## Ti$_{3}$GaN$_{4}$ [Pm-3m]
PET-OMAD-S (machine-learned potential) results
isotropic shear modulus μ (Hill approximation): 181.9 GPa
Young's modulus E in the Hill approximation: 457.2 GPa
maximum zone-centre vibrational frequency of the computational cell: 601.8 cm-1
E$_{mix}$ (ref. GaN and TiN, both Fm-3m): 92.67 meV/atom
Hill-averaged Poisson ratio: 0.256
isotropic aggregate V$_{P}$: 9.644 km/s

## HfSc$_{2}$Mn$_{3}$Ge$_{3}$ [Amm2]
PET-OMat-S (machine-learned potential) results
isotropic shear modulus μ (Hill approximation): 67.03 GPa
Young's modulus E in the Hill approximation: 166.8 GPa
maximum zone-centre vibrational frequency of the computational cell: 294.2 cm-1
E$_{mix}$ (ref. ScMnGe and HfMnGe, both P-62m): -1.222 meV/atom
Hill-averaged Poisson ratio: 0.244
isotropic aggregate V$_{P}$: 5.176 km/s